Cd2GeO6Sn (space group R3), -0.5% biaxial strain in the (0001) plane by GGA-PBE => mean electron mass 0.14 m_e
Al5As4P (space group R3m) by GGA-PBEsol => mean electron mass 0.32 m_e
hexagonal lanthanum sesquioxide (space group P-3m1), -3% biaxial strain in the (0001) plane, other dimensions held by GGA-PBEsol => mean electron mass 1.18 m_e
Pb2GaNbO6 (space group P4/mmm) by GGA-PBE (remark: doubtful) => mean electron mass 0.44 m_e
MgPbSeTe (space group P3m1) by GGA-PBE => mean electron mass 0.39 m_e
Al4AsP2Sb (space group Cm), -3% uniaxial strain along [010] by PBE+D3 => mean electron mass 0.34 m_e
KBiCl4, sheet by GGA-PBE (remark: doubtful) => mean electron mass 0.64 m_e
magnesium metavanadate (space group C2/m), at 8 GPa by DFT-LDA (remark: doubtful) => mean electron mass 3.01 m_e